BiGaTeO$_6$ [No. 163] by PBE → magnetization M 0.00 μB per atom
RhTeI [No. 11] by r2SCAN+D4 → magnetization M 0.00 μB per atom